Calculated properties

- At2MgO6 (P2_1): r2SCAN E_above_hull 0.0 meV per atom, crystallographic density Dx 7.05 g/cm³, E_form (SOC) -0.866 eV/atom
- TlPuO2(CO3) (P63/mmc): r2SCAN+U E_above_hull 0.0 meV per atom, crystallographic density Dx 7.47 g/cm³